First-principles data

## amorphous InGaZnO₄ with a low mass density of 5.24 g cm⁻³, Zn atom (bonded to 4 O; to 3 O without the defect; 3.43 Å from the defect) at interstitial H (charge +1; as a hydroxyl; nearest metals Ga at 2.3 Å, Zn at 2.5 Å, In at 2.6 Å, Ga at 2.8 Å and Zn at 3.4 Å)
HSE06 on r²SCAN geometries results
remark: such values missed their lab check; a learned potential made the glass; includes a lasting rearrangement of the glass; the sign means little, as η is near 1
zinc-67 quadrupolar coupling C_Q: -27.6 MHz